{"compound": "otherwise clean Si(001)-2×1, with one P atom in the nearest like top site that isn't bonded to the site", "system": "reaction SiH3* → SiH2* + H* (decomposition of an adsorbed fragment; the group's H moves to a surface Si atom that is three or more bonds from its site, and its Si atom bonds to a surface Si atom that is two bonds from its site) at the two atoms of one dimer (Si-SiH3 and Si-H), 2.36 nm² cell", "method": "HSE06-D3(BJ)//r2SCAN+rVV10", "remark": "not checked against measurements; a bare dimer is flat rather than buckled in some state", "E_rxn [eV]": -0.54, "ΔEr to the product at the lowest-energy site found [eV]": -0.83}